Calculated properties

With r²SCAN, we obtain for ZnO (space group P6_3mc) doped with 5.9×10²⁰ cm⁻³ of Nb replacing 1.39% of the Zn atoms (periodic array of neutral dopants, at the undoped r2SCAN lattice, site symmetry m) (remark: not checked against measurements; another form is close in energy, and other methods may prefer it) a mean Δa/a0 (free cell) of 0.228 %, a relative change in lattice parameter c on relaxing the cell of -0.064 %, a basal-plane strain upon cell relaxation of 0.374 %, a dopant-induced linear strain normalized to dopant density of 3.88 Å^3 and a computed lattice-strain contribution to the doping-induced band gap change of -0.005 eV.
With r²SCAN, we obtain for the F-43m CdTe host with indium incorporated at 6.25% of the cadmium lattice positions (9.0×10²⁰ cm⁻³) (neutral dopant superlattice, r2SCAN+rVV10 cell parameters of the undoped host) (remark: not checked against measurements) a mean Δa/a0 (free cell) of 0.413 %, a dopant-induced linear strain normalized to dopant density of 4.58 Å^3 and a computed lattice-strain contribution to the doping-induced band gap change of -0.040 eV.
Calculations on InAlP2 (P-4m2) with Se on 6.25% of the P sites (1.4×10²¹ cm⁻³) (ordered alloy, periodic array of neutral dopants, at the undoped r2SCAN lattice) with r²SCAN (remark: not checked against measurements; rough, as the carriers share unlike valleys) yield a mean Δa/a0 (free cell) of 0.245 %, a relative change in lattice parameter c on relaxing the cell of 0.775 %, a basal-plane strain upon cell relaxation of -0.019 %, a dopant-induced linear strain normalized to dopant density of 1.80 Å^3 and a computed lattice-strain contribution to the doping-induced band gap change of -0.014 eV.
Calculations on molybdenum-doped Zn2SnO4 (P4122) with Mo substituting on 3.12% of Zn sites (7.7×10²⁰ cm⁻³) (ordered neutral dopants, site coordinated by 6 O, undoped-host r2SCAN lattice) with r²SCAN (remark: not checked against measurements) yield a mean Δa/a0 (free cell) of 0.264 %, a relative change in lattice parameter c on relaxing the cell of 0.288 %, a basal-plane strain upon cell relaxation of 0.252 %, a dopant-induced linear strain normalized to dopant density of 3.42 Å^3 and a computed lattice-strain contribution to the doping-induced band gap change of -0.034 eV.
Calculations on Hf_Mg-doped MgZnO2 (Pmc21) at 6.25% site fraction, 1.3×10²¹ Hf/cm³ (periodically doped ordered alloy, neutral impurities, r2SCAN cell parameters from before doping) with r²SCAN (remark: not checked against measurements) yield a mean Δa/a0 (free cell) of 0.692 %, a Δa/a₀ on relaxing the cell of 0.885 %, an εb, dopant-induced strain along b with the cell relaxed of 0.649 %, a relative change in lattice parameter c on relaxing the cell of 0.543 %, a dopant-induced linear strain normalized to dopant density of 5.23 Å^3 and a computed lattice-strain contribution to the doping-induced band gap change of -0.060 eV.
With r²SCAN, we obtain for cubic diamond (Fd-3m) with 0.781% substitution of C by Si (dopant density 1.4×10²¹ cm⁻³) (neutral dopants in a periodic supercell, undoped r2SCAN lattice parameters) a mean Δa/a0 (free cell) of 0.422 % and a dopant-induced linear strain normalized to dopant density of 3.04 Å^3.
With r²SCAN, we obtain for AlAs (F-43m) with Cd on 3.12% of the Al sites (6.8×10²⁰ cm⁻³) (periodic array of neutral dopants, at the undoped r2SCAN lattice) (remark: not checked against measurements) a mean Δa/a0 (free cell) of 0.211 %, a dopant-induced linear strain normalized to dopant density of 3.09 Å^3 and a computed lattice-strain contribution to the doping-induced band gap change of 0.010 eV.
Calculations on heavily yttrium-doped GaN (P63mc, 6.25% of the gallium replaced, 2.7×10²¹ dopant atoms/cm³) (neutral dopants in a periodic supercell, undoped r2SCAN lattice parameters) with r²SCAN (remark: not checked against measurements) yield a mean Δa/a0 (free cell) of 1.083 %, a relative change in lattice parameter c on relaxing the cell of 1.067 %, a basal-plane strain upon cell relaxation of 1.091 %, a dopant-induced linear strain normalized to dopant density of 3.94 Å^3 and a computed lattice-strain contribution to the doping-induced band gap change of -0.217 eV.
With r²SCAN, we obtain for Mo-substituted cubic SrTiO3 (Pm-3m) ([Mo] = 2.1×10²¹ cm⁻³, 12.5% of Ti sites) (neutral dopants in a periodic supercell, undoped r2SCAN lattice parameters) (remark: not checked against measurements) a mean Δa/a0 (free cell) of 0.278 %, a dopant-induced linear strain normalized to dopant density of 1.33 Å^3 and a computed lattice-strain contribution to the doping-induced band gap change of -0.019 eV.
With r²SCAN, we obtain for α-Ga2O3 (R-3c) with H on 4.17% of the O sites (2.6×10²¹ cm⁻³) (periodic array of neutral dopants, at the undoped r2SCAN lattice) (remark: not checked against measurements) a mean Δa/a0 (free cell) of 0.443 %, a relative change in lattice parameter c on relaxing the cell of 0.455 %, a basal-plane strain upon cell relaxation of 0.436 %, a dopant-induced linear strain normalized to dopant density of 1.71 Å^3 and a computed lattice-strain contribution to the doping-induced band gap change of -0.148 eV.
Calculations on GaAs (F-43m) with Pb on 1.56% of the Ga sites (3.4×10²⁰ cm⁻³) (periodic array of neutral dopants, at the undoped r2SCAN lattice) with r²SCAN yield a mean Δa/a0 (free cell) of 0.260 % and a dopant-induced linear strain normalized to dopant density of 7.59 Å^3.
With r2SCAN+rVV10, we obtain for 2H-MoS2:Hf (P63/mmc, [Hf] = 7.7×10²⁰ cm⁻³, 4.17% of Mo sites) (bulk layered material, neutral dopants in a periodic supercell, r2SCAN+rVV10 lattice constants of the pristine host) (remark: not checked against measurements) a mean Δa/a0 (free cell) of 0.090 %, a relative change in lattice parameter c on relaxing the cell of -1.015 %, a basal-plane strain upon cell relaxation of 0.642 %, a dopant-induced linear strain normalized to dopant density of 1.17 Å^3 and a computed lattice-strain contribution to the doping-induced band gap change of -0.066 eV.